We ran r²SCAN molecular dynamics on the recoil ejection of F from the surface of aminated monoclinic HfO2(001), with 3.8 bridging NH2 and 3.8 bridging OH per nm², then modified (added HF: 5.7 per nm²) (momentum imparted along the outward normal to F lying 2.32 Å below the uppermost atom and held to the surface by 1 F-Hf bond, 1.06 nm² surface cell at 0 K) (remark: not checked against measurements; the fragment may still share charge with the slab where its flight was stopped) and found that its threshold recoil energy is 8.40 eV and its threshold recoil energy divided by the unrelaxed removal energy is 1.14.

When the recoil ejection of AlF from the surface of fluorinated α-Al2O3(0001), with 15.3 bridging F per nm², then modified (O replaced by 2 F: 4.4 per nm²) (kick along the outward normal to the group AlF as a whole with ligands that it shared with its neighbours, which has 5 Al-F and 1 F-Al bonds to the surface and whose Al lies 1.17 Å below the highest atom, 1.37 nm² cell at 0 K) is calculated with r²SCAN molecular dynamics (remark: not checked against measurements; may be off, as the trajectory didn't conserve energy well; it passes close to another atom; the threshold for a recoil of one of its atoms alone could be quite different), the recoil ejection threshold for Al leaving as AlF₃ is 9.73 eV.